## Ga2La (P6/mmm)
PBE results
DOS near E_F (about ±0.2 eV): 0.534 states/eV per atom
mean Fermi velocity ⟨v_F⟩: 4.763 10⁵ m/s

## LiInO (P4/mmm), external pressure of 7.5 GPa
PBE results
calculated bandgap: 0.00 eV

## PbGaCo3Mn3 (P4mm), constrained to the Mn3Co3GaGe lattice
LDA results
DOS near E_F (about ±0.2 eV): 1.019 states/eV per atom
spin polarization near E_F: -7.13 %
largest atomic spin magnetic moment: 2.833 Bohr magnetons

## MoTaSe4, freestanding sheet, uniaxial strain ε_yy = -1%, y in-plane and ⊥ shortest lattice vector
r2SCAN results
DOS near E_F (about ±0.2 eV): 0.501 states/eV per atom
elastic strain energy: 1.201 meV per atom
σ_2D (uniaxial, tensile positive): -1.007 N/m